Q: What does GGA-PBEsol give for Cs2HgClBr3 [Immm] (under biaxial strain of -0.5% in the (100) plane)?
A: The static dielectric constant is 12.

Q: What does LDA give for Be3HgTe4 [P-43m] (remark: doubtful)?
A: The static dielectric constant is 11.